DFT results

Crystal, Symmetry, System, Theory, Remark, ¹⁷⁷Hf principal hyperfine coupling constant (smallest in magnitude) [MHz], ¹⁷⁷Hf A-tensor eigenvalue of intermediate magnitude [MHz], Largest-magnitude principal value of the ¹⁷⁷Hf hyperfine tensor [MHz]
monoclinic HfO2, P21/c, "Mg on Hf's site next to interstitial Cu, charge +2, spin 1/2, about C1 symmetry, nucleus: Hf with 7 O at 2.06 to 2.18 Å, 2.17 Å from the atom with the most spin", hybrid DFT (HSE06), hardly checked against measurements for such a metal; the isotropic part lacks core polarization, -16.2, -17.0, -18.8